First-principles data

HSE run on rutile (titanium dioxide), In substituting for Ti (remark: a lower state may be missing; a charge may not be stable; the host's gap is unsure; not checked against measurements) finished: (+/0) level relative to the valence band maximum = 0.05 eV, (+/0) level's depth below the conduction band minimum = 3.35 eV, (0/−) level relative to the valence band maximum = 0.25 eV, (0/−) level's depth below the conduction band minimum = 3.15 eV
G0W0@r2SCAN + r2SCAN relaxation energies run on diamond (carbon), H interstitial (remark: the host's gap may be too narrow; not converged with the cell's size; not checked against measurements) finished: (+/0) level relative to the valence band maximum = 1.83 eV, (0/−) level relative to the valence band maximum = 4.29 eV
HSE06 + a hydrogenic model with r2SCAN's band mass run on alpha-gallium oxide (#167), C substituting for Ga (remark: the host's gap may be too narrow; this method missed its lab check) finished: (+/0) level relative to the valence band maximum = 4.62 eV, (+/0) level's depth below the conduction band minimum = 0.02 eV
dielectric-dependent range-separated hybrid r2SCAN run on substitutional SH at the Se site in a freestanding InSe monolayer (remark: a shallow level, mostly set by the cell's size; depends on the cell's size; one charge is never the lowest in HSE06 (negative U); such values missed their lab check) finished: (+/0) level relative to the valence band maximum = 2.43 eV, (+/0) level's depth below the conduction band minimum = 0.75 eV, defect level ε(+1/0) with respect to the vacuum level = -4.51 eV
DD-r2SCAN run on aluminum nitride (AlN), Mo substituting for Al, in its lowest form at each charge (remark: the spin is unsure; not checked against measurements) finished: (0/−) level relative to the valence band maximum = 4.74 eV, pressure coefficient of the (0/-1) charge transition level with respect to the valence band edge = 23 meV/GPa, pressure coefficient of EC − ε(0/-1) = 20 meV/GPa
DD-RSH-CAM run on calcium fluoride (CaF2) (#225), Hf substituting for Ca (remark: spin-orbit coupling matters here, and is left out; less sure for a partly filled d or f shell; a charge may not be stable; the host's gap may be too wide) finished: (+/0) level relative to the valence band maximum = 11.25 eV, (+/0) level's depth below the conduction band minimum = 2.10 eV, (0/−) level relative to the valence band maximum = 11.47 eV, (0/−) level's depth below the conduction band minimum = 1.87 eV
r2SCAN with HSE06 band edges run on zinc-blende CdS (F-43m), Sn on S's site finished: (+/0) level relative to the valence band maximum = 1.38 eV, (+/0) level's depth below the conduction band minimum = 0.73 eV, (0/−) level relative to the valence band maximum = 1.94 eV, (0/−) level's depth below the conduction band minimum = 0.17 eV
HISS run on monoclinic HfO2 (P21/c), F on O's site, on the O site with 3 Hf neighbours at a mean 2.08 Å, net spin 0 μB at charge +1 and 1 μB at charge 0 (remark: this method missed its lab check) finished: (+/0) level relative to the valence band maximum = 6.30 eV, (+/0) level's depth below the conduction band minimum = 0.28 eV